Task: estimate the r2SCAN on r2SCAN+rVV10 geometries result for a C atom (in C2F3O2; bonded to 2 O and C) of the adsorbed product of the step OH* + CF3COOH → O2CCF3* + H2O on amorphous SiO2 with 4.1 OH per nm² (coverage 0.69 per nm²) (remark: one small patch, and a learned potential made the glass; the surface is metastable, as it has a lower form; the product may have lower forms; less sure, as electrons probably drifted into a level that the hole pulls down).
Answer: C Bader charge (core-hole state, incl. hole charge) 0.63 e and Bader electrons gained by the adsorbate upon core-hole creation (overestimates the charge transfer) 0.18